DFT (PBEsol) predicts that Si at the Σ13 (31-40)[0001] symmetric tilt grain boundary in hcp Ru (one solute per 0.83 nm² of boundary area) (remark: only its sign in r2SCAN was checked against measurements) has a Rice-Wang change in the work of separation per solute atom (negative if embrittling) (solute at its most stable site on either fracture surface) of -0.49 eV.
r²SCAN+rVV10 gives B1-phase Al<sub>0.75</sub>Sc<sub>0.25</sub>N with La occupying 2.08% of cation sites (stress-free, Al<sub>35</sub>Sc<sub>12</sub>LaN<sub>48</sub> SQS supercell, one configuration) an effective coordination number of N of 5.6 and a mean bond length of N of 2.082 Å.
optB88-vdW//rev-vdW-DF2 predicts that the reaction MoHOCl2* → MoOCl2* + H* on Mo(110) (remark: the same calculation in rev-vdW-DF2 missed its lab check; a pose with a barely broken bond is lower; only an estimate, as no saddle converged) has an activation barrier from the adsorbed reactant of 0.09 eV.
r²SCAN ΔSCF on r²SCAN+rVV10 geometries gives an N atom (bonded to H and 2 C, and to Al of the surface) of intact adsorbed HNEt2 on am-Al<sub>2</sub>O<sub>3</sub> with a surface OH concentration of 7.2 per nm² (surface coverage 0.90 nm⁻²) (remark: not checked against measurements; one small patch, and a learned potential made the glass; the surface is metastable, as it has a lower form) a core-level N 1s binding-energy shift (relative to N bonded to H and 2 C in gaseous HNEt2) of 1.20 eV, an initial-state part of the N 1s shift (relative to N bonded to H and 2 C in gaseous HNEt2) of 2.31 eV and a final-state (screening) part of the N 1s shift (relative to N bonded to H and 2 C in gaseous HNEt2) of -1.11 eV.
DFT-LDA gives rutile TiO2 with 1 B for Ti and 1 F for O in 8 formula units (lowest arrangement found, stress-free, space group P1) (remark: not checked against measurements) a calculated band gap of 2.20 eV.
HSE06 + Boltzmann transport with a constant mean free path predicts that orthorhombic Ba<sub>2</sub>Bi<sub>3</sub> (space group Immm, no. 71) (structure optimized with r2SCAN, axes chosen so that c > b > a) (remark: the same calculation in r2SCAN missed its lab check; without dispersion, so weakly bound layers or chains may lie too far apart; a component's sign depends on the scattering that is assumed; so anisotropic that a polycrystal's value can lie far from the mean) has an ordinary weak-field Hall coefficient at 295 K (negative if electron-like) (field along a) of -1.62 ×10⁻¹⁰ m³/C, an ordinary weak-field Hall coefficient at 295 K (negative if electron-like) (field along b) of 29.3 ×10⁻¹⁰ m³/C, an ordinary weak-field Hall coefficient at 295 K (negative if electron-like) (field along c) of 5.63 ×10⁻¹⁰ m³/C and an ordinary weak-field Hall coefficient at 295 K (negative if electron-like) (averaged over directions) of 11.1 ×10⁻¹⁰ m³/C.
HSE06 on r²SCAN+rVV10 geometries gives zincblende Al<sub>0.67</sub>Sc<sub>0.33</sub>N with 4.17% of the cations replaced by Ca and 4.17% of the anions by O (stress-free, Al<sub>30</sub>Sc<sub>16</sub>Ca<sub>2</sub>N<sub>46</sub>O<sub>2</sub> SQS supercell, one configuration) (remark: not checked against measurements) a highest filled level relative to the wurtzite phase's (aligned at the anions) of -0.03 eV and a lowest empty level relative to the wurtzite phase's (aligned at the anions) of -0.59 eV.
r2SCAN meta-GGA predicts that the C11b WSi<sub>2</sub>(110)/C11b WSi<sub>2</sub>(110) contact with 7 atomic layers of N-terminated B1 TiN(111) inserted at the interface (bottom layer first, near-coincidence cell with 3, 7 and 3 surface unit cells, strain no more than 1%, twist angles between neighbouring crystals' close-packed directions θ<sub>1</sub> = 19°, θ<sub>2</sub> = 19°) (remark: an idealized interface) has an interlayer spacing (between the TiN and the upper WSi2) of 1.65 Å, a shortest N-Si distance (between the TiN and the upper WSi2) of 1.82 Å, a shortest N-W distance (between the TiN and the upper WSi2) of 2.09 Å, a shortest Ti-Si distance (between the TiN and the upper WSi2) of 2.96 Å and a shortest Ti-W distance (between the TiN and the upper WSi2) of 2.82 Å.
r²SCAN+rVV10 gives the etch step (*Si)3SiCl + HF(g) → (*Si)3SiF + HCl(g) (HF replacing Cl) on Si(111), with one Cl on each top Si atom (1.15 nm² cell) (remark: this method missed its lab check on barriers; a higher saddle may lie on the way) an activation barrier (from the adsorbed state) of 1.43 eV, a transition-state energy (relative to the separated reactants) of 1.26 eV and a reverse barrier (from the adsorbed products) of 1.63 eV.
transition-state theory on rev-vdW-DF2//r²SCAN+rVV10 gives TiCl4 adsorbed on a full inhibitor layer of bis(dimethylamino)dimethylsilane (bound by SiMe2(NMe2)2 → SiC4H12N* + C2H6N*; 1.1 per nm²), less one molecule per cell, on bare TiN(100) (1.78 nm² cell) (remark: not checked against measurements; its electronic state is in doubt; with estimated vibrations) a Arrhenius activation energy of molecular desorption (250 °C) of 3.91 eV, a log10 of the rate constant of molecular desorption in s⁻¹ (150 °C) of -28.4, a log10 of the rate constant of molecular desorption in s⁻¹ (250 °C) of -19.5 and a log10 of the rate constant of molecular desorption in s⁻¹ (350 °C) of -13.4.
RPBE//rev-vdW-DF2 gives adsorbed CHCOH on Co(0001) (remark: the same calculation in rev-vdW-DF2 missed its lab check) an adsorption energy (negative if bound) of -2.35 eV and a formation energy (against CH4(g), H2O(g) and H2(g)) of 3.29 eV.
PW6B95-D3(BJ)//ωB97X-D3(BJ) predicts that the gas-phase silylation ScCl3 + SiH4 → Sc(SiH3)Cl2 + HCl (remark: not checked against measurements; the saddle lies below the separated products) has an activation enthalpy at 298 K (from separated reactants, singlet path) of 153.0 kJ/mol.
DFT (PBEsol) gives the N interstitial (N<sub>i</sub>) in tetragonal lanthanum disilicide (space group I4<sub>1</sub>/amd, no. 141) (remark: not checked against measurements) a formation energy relative to that of N's most stable site (extreme La-rich limit, where a native defect costs no energy) of 0.20 eV, a formation energy relative to that of N's most stable site (extreme Si-rich limit, where a native defect costs no energy) of 0.00 eV and a formation energy relative to that of N's most stable site (chemical potentials midway between their two extremes) of 0.00 eV.
transition-state theory on HSE06-D3(BJ)//r²SCAN+rVV10 gives HfCl4 adsorbed on a full inhibitor layer of tris(dimethylamino)(methyl)silane (bound by SiMe(NMe2)3 + H* → SiC5H15N2* + C2H7N; 1.4 per nm²) on amorphous SiO<sub>2</sub> film surface with an areal OH density of 4.1/nm² (surface cell area 1.45 nm², p = 10 Pa) (remark: not checked against measurements; one patch of a glass that a learned potential made; the slab has a lower form; with estimated vibrations) a log10 of the equilibrium fractional coverage by the intact molecule, ignoring reactions (250 °C) of -5.1.
r²SCAN on HSE06 geometries gives Al on N's site in wurtzite AlN (space group P63mc) (charge 0, spin 1, about C3v symmetry) (remark: such values missed their lab check; not corrected for spin contamination) a zero-field splitting D (spin-spin part only) of 3701 MHz and a size of the zero-field splitting E (spin-spin part only) of 0.00 MHz.
r²SCAN-D4//ωB97X-D3(BJ) predicts that the gas-phase dissociative electron attachment e⁻ + SnMe3(NHtBu) → SnMe3 + NHtBu⁻ (remark: not checked against measurements) has a thermochemical threshold energy at 0 K of 2.15 eV.
PBE0-D3(BJ)//ωB97X-D3(BJ) predicts that the gas-phase electron-impact dissociative ionization e + GaF<sub>2</sub>I → GaF<sub>2</sub>⁺ + I + 2e (remark: not checked against measurements) has a thermochemical threshold energy at 0 K of 12.22 eV.
HSE06 hybrid DFT gives a Mg dopant on a Ti site (MgTi) in tetragonal perovskite barium metatitanate (remark: the perfect host is probably unstable at 0 K; the host's gap is unsure) a transition level above valence band (+1/-2) of 0.48 eV and a transition level below conduction band (+1/-2) of 2.88 eV.
ωB97M-V//r²SCAN+rVV10 predicts that the reaction Y(acac)* + 2 F* → Y vacancy + YF2(acac)(g) at a top Y atom (originally bonded to 8 F) on (010) facet of YF<sub>3</sub> (periodic surface cell, 1.66 nm² in area) (remark: not checked against measurements) has a desorption energy of the etch product of 5.96 eV.
RPBE//r²SCAN+rVV10 predicts that the reaction O-Ti(OiPr)3* + O3 → O-Ti(OiPr)2(OCMe2-OOOH)* (oxidant's insertion; following O-H* + Ti(OiPr)4 → O-Ti(OiPr)3* + iPrOH; the grafted Ti is bonded to one O and one OH of the surface) on hydroxylated anatase TiO2(001), with 4.7 terminal OH per nm² (1.28 nm² cell) (remark: not checked against measurements; one determinant describes ozone poorly) has an activation barrier (from the adsorbed state) of -0.19 eV, a transition-state energy (relative to the separated reactants) of 0.19 eV, a reverse barrier of 1.86 eV and an overall barrier (largest rise from any state to a later one) of 0.38 eV.
RPBE on rescaled r²SCAN geometries predicts that the B interstitial (B<sub>i</sub>) in cubic platinum (space group Fm-3m, no. 225) (energetically preferred site, surrounded by 6 Pt, B chemical potential set by rhombohedral α-B) (remark: the same calculation in r2SCAN missed its lab check on heats of solution; run without spin, though r2SCAN would give the crystal moments) has a solution energy (without zero-point energy) of -0.43 eV.
rev-vdW-DF2 predicts that the release of one mole of GaCl<sub>2</sub>H gas from 1/2 mol of crystalline Ga<sub>2</sub>Cl<sub>4</sub>H<sub>2</sub> (molecular crystal, sp. gr. C2/c, Z(primitive) = 2) (remark: this method missed its lab check on differences between like compounds) has a change in zero-point energy on sublimation of -3.3 kJ/mol.
rev-vdW-DF2 gives dissociation of adsorbed (CH<sub>3</sub>)<sub>3</sub>CNH<sub>2</sub> into (CH<sub>3</sub>)<sub>3</sub>CNH* and H* on Si-terminated t-WSi<sub>2</sub>(112) (tetragonal) (remark: this method missed its lab check) an activation barrier from the adsorbed reactant of 1.00 eV and an energy of the transition state relative to the gas-phase reactant of -0.41 eV.
r²SCAN-D4//ωB97X-D3(BJ) gives the gas-phase dissociative electron attachment e⁻ + SnCl3(OCH2CF3) → SnCl3 + OCH2CF3⁻ (remark: not checked against measurements) a thermochemical threshold energy at 0 K of 0.53 eV.